First-principles data

| formula | case | theory | remark | eigenvalue of A(²⁹Si) closest to zero [MHz] | middle principal silicon-29 HFC value by magnitude [MHz] | ²⁹Si principal hyperfine coupling constant of largest magnitude [MHz] |
|---|---|---|---|---|---|---|
| 4H-silicon carbide | v_{Si}-S_{C} associate, 4H polytype, charge 0, spin 1, on the hexagonal site of C and the hexagonal site of Si, about Cs symmetry, nucleus: Si with 4 C at 1.82 to 1.92 Å, 3.69 Å from the atom with the most spin, mean of 2 alike | HSE | the isotropic part lacks core polarization | 9.40 | 10.6 | 11.1 |